## otherwise H-saturated Si(110) surface, band of the umbrella of GeH3 bonded to Ge (mixed with the umbrella of GeH3 bonded to Si; one mode per cell) at the reacting site after the step Ge2H6(g) → GeH3* + GeH3* (at two bonded surface atoms (bare Si and bare Ge)), 1.3 nm² surface cell
r2SCAN+rVV10 results
remark: the product may have lower forms
harmonic wavenumber: 768 cm-1
harmonic wavenumber with D in place of H: 551 cm-1